compound & space group & system & observed & theory & remark & result \\
\hline
CuS$_{3}$ScSr & Cmcm & same cell size and shape as SrLuCuS$_{3}$ & - & HSEsol & - & calculated lowest direct bandgap 2.131 eV \\
LaScO3 & I4/mcm & at 2.5 GPa & - & PBEsol & - & relative volume change -1.446 % \\
ordered W$_{0.75}$Mo$_{0.25}$O$_{3}$ & Pmm2 & -2.4% equibiaxial strain in (001) & - & PBE & doubtful & electron effective mass 0.25 m₀ \\
titania-II & Pbcn & - & TiO2 (anatase, I41/amd): electron mass = 1 m_e (smallest effective mass, slightly oxygen-deficient) & mBJ & doubtful & electron effective mass 1.79 m₀ \\